Simulation summary

Task: estimate the PBE+D3 result for Ge2CO2 (I-4m2, No. 119).
Answer: softest optical mode frequency at q = 0 (negative if unstable) 168.1 cm-1

Task: estimate the GGA-PBEsol result for GeSi3 (P-4m2, No. 115).
Answer: softest optical mode frequency at q = 0 (negative if unstable) 114.8 cm-1